Computed values

[r2SCAN] alpha-quartz silicon dioxide, Oᵢ–Zr_Si complex, net spin 1 μB at charge -1 and 0 μB at charge -2, in a metastable form at charge -2 (remark: the carrier changes its orbital on the way; one vibration describes it poorly; such barriers missed their lab check, and real ones can be far lower): classical capture barrier from the configuration-coordinate curves (electron capture at charge -1) = 0.30 eV, Marcus capture barrier (electron capture at charge -1) = 0.10 eV